Computed values

## Si: the Si(001) surface with 3 Si added, structure e11867
PBEsol results
energy from the start: 0.49 eV

## Ag$_2$ZnBr$_4$ (silver zinc bromide) (Fddd)
r2SCAN+D4 results
energy of formation: -0.66 eV per atom